Computed values

compound	system	functional	remark	pre-modification mean Bader charge of surface Mo that becomes bonded to 1 added S [e]	mean atoms-in-molecules (AIM) Bader charge after the modification for surface Mo having 1 added S in its coordination shell [e]	mean interatomic distance, prior to modification, along the Mo–O back bonds that stay intact, for surface Mo binding 1 added S [Å]	⟨d(Mo–O)⟩ of the intact back bonds after modification for surface Mo bonded to 1 of the added S atoms [Å]
initially bare α-MoO3(010), after replacing 7.0 O per nm² by S	1.29 nm² cell	r2SCAN+rVV10	the slab may be too thin	2.80	2.47	1.952	1.948